Calculated properties

r²SCAN gives CrNi2Ga in #221 (remark: not the ground state) a calculated band gap of 0.00 eV.
Measurements on S (Fddd) at ambient pressure find a band gap of 2.6 eV (300 K). vdW-DF gives S (sulfur) in #14 (at 8 GPa) a calculated band gap of 1.84 eV.
vdW-DF gives Co5Ag3 in #156 (no spin) a calculated band gap of 0.00 eV.
HSE predicts that Zn2CdPb4STe6 in Cm (on the lattice of Zn2CdHg4STe6) has a calculated band gap of 0.98 eV.
HSE gives MnFe2Co4Pt2 in #156 (+2% biaxial strain in the (0001) plane, other dimensions held) a calculated band gap of 0.00 eV.
When unstrained Sr3Al2O6 (Pa-3) is measured, the band gap is 6.3 eV. DFT-LDA predicts that Sr3Al2O6 in I4/mmm (+2.4% biaxial strain in the (100) plane, other dimensions held) has a calculated band gap of 1.77 eV.
HSE predicts that PtTl2F6 in #164 (-3% uniaxial strain along [1-100]) has a calculated band gap of 3.77 eV.
GGA-PBEsol gives NiPt3Si8 in #221 (+2.4% biaxial strain in the (110) plane) a calculated band gap of 0.00 eV.
r2SCAN+D3(BJ)-ATM gives TiNb2Ru4Al in #166 a calculated band gap of 0.00 eV.
HSE predicts that Li3AgH4Se4 in #3 (on the lattice of NaLi3H4Se4) has a calculated band gap of 3.31 eV.
PBEsol+D3 gives Cd4Te3Se in #215 (-0.8% biaxial strain in the (001) plane) a calculated band gap of 0.46 eV.
HSE06@PBE predicts that SnSi3O8 in Immm (-0.75% uniaxial strain along [100]) has a calculated band gap of 5.79 eV.